Computed values

rev-vdW-DF2 run on a 3-layer stack of H-MoTe2 in AbA BcB CaC stacking, sites lettered from the bottom, anions in capitals, doped by two symmetric gates, carriers at 300 K, atoms held fixed (remark: not checked against measurements) finished: proportion of carriers residing in layer 1 from the bottom for a total sheet hole density of 3×10¹³ cm⁻² = 0.20, proportion of carriers residing in layer 2 from the bottom for a total sheet hole density of 3×10¹³ cm⁻² = 0.36, proportion of carriers residing in layer 3 from the bottom for a total sheet hole density of 3×10¹³ cm⁻² = 0.44, proportion of carriers residing in layer 1 from the bottom for a total sheet hole density of 1×10¹³ cm⁻² = 0.11, proportion of carriers residing in layer 2 from the bottom for a total sheet hole density of 1×10¹³ cm⁻² = 0.43, proportion of carriers residing in layer 3 from the bottom for a total sheet hole density of 1×10¹³ cm⁻² = 0.46